Calculated properties

ZnSnO3 (space group R32) / DFT (r2SCAN) / formation enthalpy -1.72 eV per atom
Zn2SeO3 (space group #224) / DFT (r2SCAN) (remark: doubtful: the cell and its end members may not have kept one structure) / enthalpy of mixing ΔH_mix from the Fm-3m end members ZnO2 and ZnSe2 158.1 meV per atom
Pd5Cu5B2 (space group #216), oxygen replacing boron, 1-in-4 replacement / DFT (r2SCAN) / length of lattice vector a 10.55 Å / mean dopant–neighbour distance over the 6 closest atoms 2.273 Å / ΔV_atom/V_atom 1.046 %
NbMo4 (space group #87), (100) slab, d_slab = 3.5 Å / DFT (r2SCAN) / WF 4.25 eV